DFT results

* reaction Rh(CH2CHCHCH2)(Cp)* + O* → Rh(Cp)* + CH2CHCHCH2O* on Rh(211) precovered with 7.9 O per nm², simulation cell of 1.78 nm² in the surface plane: RPBE//rev-vdW-DF2 (remark: the layer rearranges into a higher form than its reference, and a lower one may exist) activation energy relative to the separately adsorbed reactants 1.79 eV
* reaction CH$_3$C(O)$_2$CHC(CH$_2$)O* + O* → CH$_3$C(O)$_2$CHC(CH)O* + OH* on the Ir(100) surface: RPBE//rev-vdW-DF2 activation energy relative to the separately adsorbed reactants 1.31 eV
* reaction Zr(C$_2$H$_5$)I$_3$* + H* → ZrI$_3$* + C$_2$H$_6$* on Al-terminated D023-ZrAl$_3$(110): rev-vdW-DF2 (remark: this method missed its lab check) activation energy relative to the separately adsorbed reactants 0.75 eV
* chlorine-assisted abstraction H$_2$O* + Cl* → HCl* + OH* on Mo(321) precovered with 7.2 Cl per nm², simulation cell of 1.11 nm² in the surface plane: optB88-vdW//rev-vdW-DF2 (remark: the same calculation in rev-vdW-DF2 missed its lab check on clean surfaces' barriers) activation energy relative to the separately adsorbed reactants 0.81 eV, transition-state energy relative to the separately adsorbed products 0.15 eV